rhombohedral InCaSeS (R3m, No. 160), same cell size and shape as CaYSeS | GGA-PBEsol | lowest optical phonon frequency at Γ (imaginary shown as negative) 96.78 cm⁻¹
orthorhombic ordered Mg0.25Zn0.75O (Pmmm, No. 47) | LDA (remark: doubtful: it includes the strain energy of another functional's geometry) | formation energy per atom -2.1 eV per atom
trigonal Zn2Pt2LaCa (P-3m1, No. 164) | MACE-MPA-0 (machine-learned potential) | compression modulus 61 GPa
KZrNO5 (C2/c) | r²SCAN+D3(BJ)-ATM | computed bandgap 3.3 eV